When Al1 Rh2 Sc1 in Fm-3m is calculated with RPA@r2SCAN, the formation energy is -1.11 eV per atom.
When Ir1 Ti5 in Cmmm is calculated with DFT (r2SCAN), the formation energy is -0.38 eV per atom.
We ran SevenNet-l3i5+D3(BJ) (machine-learned potential) on HgGaAlTe2SSe in P1 and found that its formation energy is -0.47 eV per atom.
When Au3 Ca2 Si1 in Pmm2 is calculated with DFT (r2SCAN), the formation energy is -0.73 eV per atom.
We ran DFT (PBEsol) on Lu4S3O4 in Amm2 and found that its formation energy is -2.89 eV per atom.
When Ge2 Ta1 Ti1 V2 in P4mm is calculated with DFT (PBEsol), the formation energy is -0.54 eV per atom.
When SnMg3O4 in P-4m2 is calculated with hybrid DFT (HSE06), the formation energy is -2.10 eV per atom.
Measurements on Ag3PO4 (cubic, P-43n) find a formation enthalpy of -1.28 eV/atom (298 K). We ran DFT (PBEsol) on silver phosphate in I-42m and found that its formation energy is -1.03 eV per atom.
We ran r2SCAN+rVV10 on Hg4 Pb1 Se5 in Imm2 (remark: doubtful: it includes the strain energy of another functional's geometry) and found that its formation energy is -0.24 eV per atom.
Experiment gives ScS (NaCl type, Fm-3m) a formation enthalpy of -2.14 eV/atom (298 K). We ran DFT (PBEsol) on scandium monosulfide in P63/mmc and found that its formation energy is -1.95 eV per atom.
When Ag1 As1 Cu1 O4 in I-4 is calculated with r2SCAN-L (remark: doubtful: it includes the strain energy of another functional's geometry), the formation energy is -0.87 eV per atom.
When ordered In1.5Al0.5O3 in R-3 is calculated with DFT (r2SCAN), the formation energy is -2.19 eV per atom.
We ran hybrid DFT (HSE06) on La2PdPtIn2Ga4 in C222 and found that its formation energy is -0.80 eV per atom.
We ran PET-OMat-S (machine-learned potential) on C6 Nb1 Ru1 W4 in P-6m2 and found that its formation energy is -0.05 eV per atom.
We ran r2SCAN+SOC on Ac1 Al1 Te2 in P21/m and found that its formation energy is -1.16 eV per atom.
When SrPd2GeP in I4mm is calculated with DFT (PBEsol), the formation energy is -0.83 eV per atom.